Computed values

PET-OMAD-S (machine-learned potential) gives Nb6RhAu (#200) a G_H of 67.56 GPa, an E_VRH of 180.3 GPa, a maximum phonon frequency at Γ (simulation cell) of 250.1 cm^-1, a mixing energy relative to Nb3Rh and Nb3Au in the Pm-3n structure of 6.340 meV atom⁻¹, a polycrystalline Poisson's ratio ν (Hill average) of 0.335 and a polycrystalline longitudinal sound velocity of 5.097 km s⁻¹.